Computed values

DFT (r2SCAN) predicts that FeB-type HfSi (Pnma) has a near-Fermi-level density of states (DOS, window half-width ≈ 0.2 eV) of 0.204 states/eV per atom.

vdW-DF-cx gives PtCoO₂ (R3̄m) (+2.4% biaxial strain in the (0001) plane) an average Fermi velocity of 6.302 10⁵ m/s, a strain energy of 15.06 meV atom⁻¹ and an average of the two in-plane principal stresses (tension taken as positive) of 9.802 GPa.

SevenNet-l3i5 (machine-learned potential) predicts that VTaC (R3m) (remark: doubtful: the cell is unstable against strain in DFT) has a compression modulus of 217 GPa.

PET-OMat-S (machine-learned potential) gives YSi2NbO8 (I-4m2) an average volume per atom of 11 A^3/atom.

optB88-vdW+U+SOC gives MnS (Cmc2₁) a magnetic moment per atom of 0.0 Bohr magnetons per atom.

DFT (r2SCAN) predicts that CaAl2Si2 (P63/mmc) (remark: doubtful: it includes the strain energy of another functional's geometry) has a formation energy from the elements of -0.3 eV/atom.

DFT (LDA) predicts that Zn₂SnTe₂Se₂ (P2) (at 4 GPa) has an average volume per atom of 25 A^3/atom.

hybrid DFT (HSE06) predicts that In₃AlP₃As (Amm2) (-2.4% biaxial strain in the (010) plane) has a calculated energy gap of 1.6 eV.

DFT (r2SCAN) gives Sc₂Hf₂BiSb (I4mm) a ρ_calc of 9.250 g cm⁻³, an avg. NN distance r_NN of 2.972 Å, a lattice constant a of 4.183 Å, a cell parameter along the c axis of 15.96 Å and a ⟨d⟩ from the Hf site to its 12 NNs of 3.161 Å.

r2SCAN+rVV10 gives La₂IrGaSb (P4/mmm) an average volume per atom of 29 A^3/atom.

v2-sregTM gives Pd7In (I4/mmm) (+2% uniaxial strain along [100]) a near-Fermi-level density of states (DOS, window half-width ≈ 0.2 eV) of 1.226 states/eV per atom.

DFT (r2SCAN) gives HfNbTa₂Ge₂ (Cmcm) a longest Hf–neighbour distance in the first coordination sphere of 2.769 Å.

optB86b-vdW gives Mg₄PtAgGe₂ (P6̄m2) a near-Fermi-level density of states (DOS, window half-width ≈ 0.2 eV) of 0.362 states/eV per atom.

r2SCAN+SOC gives Hf₂Ta₃N₄ (P3̄m1) a formation energy from the elements of -1.4 eV/atom.

DFT (PBEsol) gives Sr2CdO2Br2 (C2/m) a formation energy from the elements of -2.2 eV/atom.

DFT (PBEsol) predicts that Cd₄SnSe₅ (I4/mmm) (+2% uniaxial strain along [110], other dimensions held) has a minimum optical phonon frequency ω_min at the Γ point (imaginary modes negative) of 28.72 cm-1.